Calculated properties

## Ge(001)-(2×1)-H surface, neutral Bi atom on Ge's site, 1.28 nm² slab cell
HSE06-D3(BJ)//r2SCAN+rVV10 results
remark: r2SCAN+rVV10 missed its lab check; includes a rearrangement of the surface
E(top layer) − E(layer 9): -0.36 eV

## H abstraction step Mo((CH3)3CN)2Cl2* → Mo(CH3C(CH2)(CH3)N)((CH3)3CN)Cl2* + H* on molybdenum(110) at an Zn precoverage of 14.3 nm⁻², simulation cell of 1.75 nm² in the surface plane
optB88-vdW//rev-vdW-DF2 results
remark: the same calculation in rev-vdW-DF2 missed its lab check on clean surfaces' barriers; the clean surface was searched harder than the layer
ETS(covered) − ETS(clean), both relative to the gas phase: 4.93 eV

## adsorbed Re monomer on the p(2×2) buckled-dimer phase of clean Si(100), reacted surface configurations included
r2SCAN+rVV10 results
remark: this method missed its lab check; an atom lies within the surface; it reacts with the surface, and a lower structure may well be missing
E_bind vs. free atom (> 0 if bound): 7.86 eV

## β-Si3N4(0001) with 6.0 NH2 and 6.0 NH per nm², band of the Si-N stretch of NH2 bonded to Hf and Si (4 modes per cell) at the reacting site after the step N-H* + Hf(OMe)4 → N-Hf(OMe)3* + MeOH, 1.5 nm² cell
rev-vdW-DF2 results
remark: such values missed their lab check in r2SCAN+rVV10; the product may have lower forms
intensity-weighted band center in the harmonic approximation: 798 cm-1

## gaseous SbH2(SH), name: dihydrido(sulfanyl)antimony
binary-encounter-Bethe (BEB) theory on G0W0 levels//ωB97X-D3(BJ) results
remark: not checked against measurements
Maxwellian EII rate coefficient at kT_e = 2 eV: 4.8e-16 m³/s
Maxwellian EII rate coefficient at kT_e = 3 eV: 3.5e-15 m³/s
Maxwellian EII rate coefficient at kT_e = 5 eV: 2e-14 m³/s
Maxwellian EII rate coefficient at kT_e = 10 eV: 8.9e-14 m³/s

## trigonal YOF, Br on the F site
r2SCAN with HSE06 band edges + a polaron self-interaction correction results
remark: a charge may not be stable; such peaks were too low in GaN
free-to-bound emission peak (radiative electron capture, initial q = +1): 3.83 eV

## N on O's site near the interface of amorphous Al2O3 on amorphous InGa3Zn2O8, 5.2 Å into the amorphous Al2O3 from interface 1, at a site bonded to 4 Al, Fermi level at the VBM of amorphous InGa3Zn2O8, against N2 molecules and O2 molecules
r2SCAN results
remark: one site in one model; not converged with the cell's size; not checked against measurements
formation energy of the defect with charge q = +1: 4.47 eV

## an extra W atom in hydrogenated amorphous silicon carbonitride (SiCN:H) with 21% H, charge 0, mean over cells' lowest sites
r2SCAN results
remark: the glass is a bond-switching model; the guest binds to a flaw of the glass in some cells
atoms-in-molecules (AIM) charge on W: 0.76 e
total spin moment M_tot: 1 μB